According to PET-OMAD-S (machine-learned potential), RuOs3Ti2Si2 (space group #224) has a volume per atom of 13.3 A^3/atom.
At the HISS level, the (110) surface of FeF2 (space group C2/m) (9.2 Å film) (remark: not the ground state) shows a theoretical bandgap of 4.08 eV.
At the GGA-PBEsol level, Pd substituting for Ag (14-fold site) in LaAg8Cu4 (space group C2/m) (1 in 16) shows a substitution energy of -0.55 eV.
At the r²SCAN level, the (0001) surface of V3N2 (space group R-3c) (9.4 Å film) shows a surface energy per unit area of 2.87 J/m2.
According to PBEsol+DMFT, Co16Ni2P9 (space group Cm) (close pair) has a largest long-lived d-shell local moment in the paramagnetic state of 0.574 Bohr magnetons and a maximum short-time (τ = 0) d-shell moment of 1.497 Bohr magnetons.
At the r²SCAN level, zirconium substituting for lanthanum in SnLaMg (space group #189) (1 out of 9) shows a substitution energy of 1.47 eV.
According to AM05, a (11-20) slab of Au4LaBa (~7 Å thick, indexed on the ordered crystal's axes, outermost Au replaced by Ag) has a workfunction of 2.86 eV.
At the HSE level, manganese substituting for niobium in Mo2W3NbC3 (space group #156) (1 out of 4) shows a substitution energy of 3.71 eV.
According to GGA-PBEsol, NbTa11 (space group #65) has a near-Fermi-level density of states (DOS, window half-width ≈ 0.4 eV) of 1.316 states/eV per atom.
According to r2SCAN+SOC, Pt substituting for Ag in AuAg2 (space group I4/mmm) (1 in 18) (remark: doubtful) has a substitution energy of -0.06 eV.
At the PBEsol+DMFT level, CoFe7(1 1 0) (space group #69) (4.0 Å thin film) shows a largest long-lived d-shell local moment in the paramagnetic state of 2.230 Bohr magnetons and a maximum short-time (τ = 0) d-shell moment of 2.590 Bohr magnetons.
According to GGA-PBEsol, a neutral vacancy on the aluminum sublattice (site 6 of 7) in Al7GaP4As4 (space group #1) (32 atoms per supercell, pure elements as reference) (remark: doubtful) has an energy of formation of 4.16 eV.